Relaxed structures from a DFT study of these cases:
- bulk tetragonal (P4mm) BaTiO3; stress-free
- bulk hcp Ru; stress-free
- a shorted capacitor of tetragonal (P4mm) BaTiO3 (001) between Ru(0001) electrodes; 11 cation planes thick, ending in TiO2, hcp Ru strained to fit the film, abrupt single-domain model

They can include metastable forms, forms that only their symmetry keeps from distorting, and reference structures, such as a clean host or a free molecule. Many lattices were held, and may come from another functional. Learned potentials proposed many of the starting structures, and made any amorphous part.

A periodic stack of film and electrode (30 Ba, 102 O, 90 Ru and 36 Ti atoms), relaxed in r2SCAN+rVV10 with its third lattice vector free, with forces of up to 0.14 eV/Å left:
258
Lattice="-7.9304 0 0 -3.9652 -11.8957 0 -1.6566 0.8587 35.0044" pbc="T T T"
O -7.949 -9.934 1.942
O -3.988 -9.916 1.923
O -9.906 -7.946 1.948
O -5.961 -7.946 1.946
O -5.943 -3.979 1.945
O -1.995 -3.977 1.945
O -7.953 -1.984 1.918
O -3.982 -1.968 1.942
O -5.954 -0.014 1.918
O -1.991 -0.014 1.91
Ti -9.853 -9.862 2.022
Ti -5.902 -9.857 2.013
O -3.981 -5.951 1.954
Ti -9.856 -5.891 2.026
O -7.946 -5.945 1.951
Ti -5.891 -5.892 2.028
Ti -5.889 -1.924 2.02
Ti -1.937 -1.926 2.015
O -9.903 -9.896 3.92
O -5.937 -9.896 3.919
O -9.902 -5.931 3.935
O -5.937 -5.931 3.937
O -5.937 -1.966 3.916
O -1.972 -1.966 3.916
Ba -7.92 -7.913 3.989
Ba -3.954 -7.913 3.989
Ba -7.92 -3.948 3.988
Ba -3.954 -3.948 3.989
Ba -7.92 0.017 3.983
Ba -3.954 0.017 3.985
Ti -9.891 -9.892 6.04
O -7.909 -9.892 5.961
Ti -5.926 -9.892 6.035
O -3.944 -9.892 5.96
O -9.891 -7.91 5.963
O -5.926 -7.91 5.964
Ti -9.891 -5.927 6.031
O -7.909 -5.927 5.966
Ti -5.926 -5.927 6.03
O -3.943 -5.927 5.966
O -5.926 -3.945 5.962
O -1.961 -3.945 5.963
O -7.909 -1.962 5.959
Ti -5.926 -1.962 6.042
O -3.943 -1.962 5.96
Ti -1.961 -1.962 6.037
O -5.926 0.021 5.959
O -1.961 0.021 5.96
O -9.88 -9.889 7.941
O -5.915 -9.889 7.944
O -9.88 -5.924 7.949
O -5.915 -1.959 7.939
O -1.95 -1.959 7.942
Ba -7.898 -7.906 7.995
Ba -3.932 -7.906 7.996
O -5.915 -5.924 7.95
Ba -7.898 -3.941 7.996
Ba -3.932 -3.941 7.996
Ba -7.898 0.024 7.998
Ba -3.932 0.024 7.998
Ti -9.869 -9.886 10.046
O -7.887 -9.886 9.977
Ti -5.904 -9.886 10.037
O -3.921 -9.886 9.978
O -9.869 -7.903 9.976
O -5.904 -7.903 9.977
Ti -9.869 -5.92 10.027
O -7.887 -5.92 9.977
Ti -5.904 -5.92 10.024
O -3.921 -5.92 9.977
O -5.904 -3.938 9.976
O -1.939 -3.938 9.977
O -7.887 -1.955 9.977
Ti -5.904 -1.955 10.05
O -3.921 -1.955 9.976
Ti -1.938 -1.955 10.039
O -5.904 0.027 9.978
O -1.939 0.027 9.979
O -9.858 -9.882 11.963
O -5.893 -9.882 11.965
Ba -7.876 -7.9 11.995
Ba -3.91 -7.9 11.996
O -9.858 -5.917 11.962
O -5.893 -5.917 11.963
Ba -7.876 -3.935 11.996
Ba -3.91 -3.935 11.996
O -5.893 -1.952 11.962
O -1.928 -1.952 11.965
Ba -7.875 0.031 12.006
Ba -3.91 0.031 12.004
O -11.82 -9.892 14.006
Ti -9.886 -9.865 14.037
O -7.858 -9.907 13.981
Ti -5.935 -9.866 14.016
O -9.845 -7.921 13.982
O -5.897 -7.919 13.98
Ti -9.889 -5.897 14.003
O -7.865 -5.924 13.974
Ti -5.924 -5.895 13.996
O -3.9 -5.928 13.977
O -9.863 -3.948 13.978
O -5.879 -3.947 13.981
O -7.852 -1.96 14.004
Ti -5.921 -1.932 14.043
O -3.89 -1.945 13.982
Ti -1.971 -1.93 14.02
O -5.883 0.016 14.011
O -1.92 0.017 14.003
O -9.815 -9.875 15.99
O -5.924 -9.875 15.978
Ba -7.891 -7.926 16.006
Ba -3.929 -7.875 15.977
O -9.867 -5.927 15.958
O -5.912 -5.92 15.958
Ba -7.898 -3.956 15.974
Ba -3.92 -3.909 16.015
O -5.849 -1.974 15.988
O -1.949 -1.97 15.976
Ba -7.889 0.034 16.004
Ba -3.925 0.034 16.077
Ti -5.906 -5.906 17.94
O -11.861 -9.876 17.978
Ti -9.961 -9.867 18.02
Ti -5.867 -9.847 17.977
O -5.69 -7.843 18.027
O -7.924 -6.277 18.041
Ti -9.869 -5.936 17.955
O -3.961 -5.597 18.022
O -9.643 -4.02 18.028
O -6.193 -4.01 18.033
O -7.891 -1.996 17.99
Ti -5.996 -1.965 18.022
Ti -1.893 -1.959 17.976
O -1.852 0.017 18.027
O -7.836 -9.812 18.128
O -10.142 -7.859 18.051
O -3.851 -2.081 18.118
O -5.996 0.013 18.064
Ru -11.994 -9.594 20.127
Ru -10.683 -7.268 20.131
Ru -5.375 -7.283 20.126
Ru -8.027 -6.994 20.114
Ru -4.057 -4.895 20.139
Ru -6.662 -4.576 20.117
Ru -9.383 -4.548 20.108
Ru -8.024 -2.322 20.145
Ru -1.51 0.022 20.136
Ru -2.877 -2.358 20.239
Ru -6.63 0.03 20.18
Ru -6.807 -9.526 20.259
Ru -4.093 0.014 20.32
Ru -9.326 -9.5 20.361
Ru -5.357 -2.347 20.354
Ru -12.018 -11.095 22.204
Ru -4.071 -6.361 22.185
Ru -9.362 -6.295 22.188
Ru -6.723 -6.305 22.196
Ru -2.764 -3.953 22.231
Ru -8.042 -3.922 22.218
Ru -9.372 -1.563 22.242
Ru -9.374 -11.074 22.309
Ru -6.711 -11.073 22.279
Ru -10.702 -8.711 22.287
Ru -5.407 -8.722 22.26
Ru -5.389 -3.976 22.271
Ru -6.736 -1.562 22.278
Ru -8.039 -8.614 22.353
Ru -4.078 -1.533 22.369
Ru -12.019 -9.513 24.375
Ru -9.372 -9.482 24.404
Ru -6.718 -9.491 24.395
Ru -10.689 -7.099 24.372
Ru -8.05 -7.073 24.399
Ru -5.406 -7.113 24.371
Ru -4.079 -4.769 24.381
Ru -9.37 -4.74 24.378
Ru -6.73 -4.744 24.377
Ru -8.06 -2.369 24.392
Ru -5.414 -2.377 24.4
Ru -2.746 -2.377 24.396
Ru -6.737 0.015 24.406
Ru -4.076 0.036 24.424
Ru -1.434 0.009 24.4
Ru -9.379 -11.061 26.508
Ru -12.022 -11.033 26.529
Ru -6.719 -11.043 26.526
Ru -10.712 -8.651 26.527
Ru -8.044 -8.652 26.523
Ru -5.396 -8.659 26.533
Ru -9.381 -6.263 26.542
Ru -6.726 -6.282 26.546
Ru -4.089 -6.286 26.543
Ru -10.701 -3.93 26.548
Ru -5.408 -3.949 26.526
Ru -9.368 -1.516 26.549
Ru -6.738 -1.536 26.535
Ru -4.085 -1.549 26.521
Ru -8.054 -3.913 26.551
Ru -9.378 -9.486 28.565
Ru -6.719 -9.463 28.643
Ru -8.068 -7.053 28.647
Ru -5.419 -2.405 28.586
Ru -2.755 -2.32 28.639
Ru -4.084 0.038 28.624
Ru -12.013 -9.464 28.685
Ru -10.695 -7.077 28.692
Ru -5.416 -7.097 28.704
Ru -9.383 -4.672 28.728
Ru -6.736 -4.719 28.727
Ru -4.095 -4.73 28.737
Ru -8.053 -2.309 28.668
Ru -6.747 0.046 28.656
Ru -9.367 0.069 28.714
Ru -9.358 -11.032 30.611
Ru -8.092 -8.67 30.567
Ru -4.122 -1.533 30.572
Ru -6.822 -11.041 30.73
Ru -10.576 -8.659 30.694
Ru -6.646 -1.492 30.682
Ru -11.956 -11.033 30.781
Ru -5.438 -8.697 30.763
Ru -4.077 -6.451 30.799
Ru -6.799 -6.42 30.791
Ru -9.401 -6.143 30.774
Ru -5.434 -4.016 30.802
Ru -10.707 -3.769 30.775
Ru -8.073 -3.746 30.781
Ru -9.397 -1.433 30.78
O -7.493 -11.015 32.838
O -9.66 -8.904 32.797
O -3.323 -3.158 32.839
O -5.68 -1.201 32.778
O -11.639 -11.019 32.886
O -5.596 -9.012 32.91
O -11.788 -6.972 32.881
O -7.265 -6.982 32.874
O -9.518 -5.433 32.89
O -5.557 -4.711 32.883
O -7.809 -3.176 32.876
O -9.56 -1.127 32.924
Ti -11.584 -9.031 33.009
Ti -7.481 -9.02 32.958
Ti -3.643 -5.057 33.044
Ti -7.616 -1.141 33.006
Ti -3.52 -1.113 32.957
Ti -7.607 -5.098 33.058
Ba -9.559 -11.018 34.907
O -11.547 -9.032 34.915
O -7.642 -9.025 34.887
O -11.554 -5.073 34.944
O -7.586 -5.089 34.949
O -7.575 -1.135 34.911
O -3.677 -1.136 34.882
Ba -13.535 -11.019 34.97
Ba -9.573 -7.083 34.966
Ba -5.595 -7.042 34.999
Ba -9.568 -3.1 34.99
Ba -5.601 -3.059 34.965
